First-principles data

Q: What does OFR2 give for Bi_As (next to 6 Zr) in Zr₃HfSb₂As₂ in #156 (substituted fraction x = 1/8) (remark: doubtful: it includes the strain energy of another functional's geometry)?
A: The energy of substitution is 2.4 eV.

Q: What does PET-OMat-S (machine-learned potential) give for Pb_In (site 5 of 6) in In₈P₅As₃ in #8 (substituted fraction x = 1/16)?
A: The energy of substitution is 1.0 eV.

Task: estimate the PET-MAD-S 1.6 (machine-learned potential) result for Ag_Au in AuFr₄Br₃ in #65 (substituted fraction x = 1/4) (remark: doubtful: it relaxed to a cell whose proportions differ from the given one's by over 8%).
Answer: energy of substitution 0.9 eV

Q: What does r²SCAN+SOC give for Sc_Hf in HfBe₂ in #191 (substituted fraction x = 1/12) (remark: doubtful: it includes the strain energy of another functional's geometry)?
A: The energy of substitution is 0.5 eV.

Task: estimate the OFR2 result for Sn_In in InMg₃ in #194 (substituted fraction x = 1/12) (remark: doubtful: it includes the strain energy of another functional's geometry).
Answer: energy of substitution -0.1 eV

Q: What does r²SCAN give for P_O (site 1 of 4) in mullite-type Fe₄Bi₂O₉ (substituted fraction x = 1/18) (remark: not the ground state; doubtful: the run may have ended in a false, metastable or unconverged electronic or spin state)?
A: The energy of substitution is 4.6 eV.

Task: estimate the optB88-vdW result for Ge_In (site 1 of 2) in In₃Te₄ in #166 (substituted fraction x = 1/12) (remark: doubtful: it includes the strain energy of another functional's geometry).
Answer: energy of substitution 0.7 eV

Q: What does SevenNet-0 (machine-learned potential) give for Zn_Be in BeCN₂ in #122 (substituted fraction x = 1/12)?
A: The energy of substitution is 1.6 eV.

Task: estimate the LDA result for W_As in Ge₂As₂Te₅ in #164 (substituted fraction x = 1/8) (remark: doubtful: it includes the strain energy of another functional's geometry).
Answer: energy of substitution 1.6 eV

Task: estimate the PET-OMat-S (machine-learned potential) result for B substituting for Be in Li2BeSiTe4 in I-4 (1 in 4).
Answer: energy of substitution 2.2 eV

Task: estimate the MS1 result for Zn substituting for Ag (6-fold site) in YAg5 in F-43m (1 in 20) (remark: doubtful: it includes the strain energy of another functional's geometry).
Answer: energy of substitution -0.4 eV

Task: estimate the PBEsol result for Sc_Zn (site 2 of 2) in Ta₂Zn₃O₈ in #15 (substituted fraction x = 1/6).
Answer: energy of substitution -2.8 eV

Task: estimate the PBEsol result for Be_Pt in Cu₃Pt in #221 (substituted fraction x = 1/8).
Answer: energy of substitution 0.4 eV

Q: What does SCAN+rVV10 give for Ga_Ge in Pd₇Ge in #225 (substituted fraction x = 1/4) (remark: doubtful: it includes the strain energy of another functional's geometry)?
A: The energy of substitution is -0.3 eV.

Q: What does PBEsol give for Bi substituting for Ti (5-fold site) in TiO2(B) in C2/m (1 in 12)?
A: The energy of substitution is 7.8 eV.

Q: What does r²SCAN give for Bi_Se in Hg₃CdSe₄ in #121 (substituted fraction x = 1/16)?
A: The energy of substitution is 1.7 eV.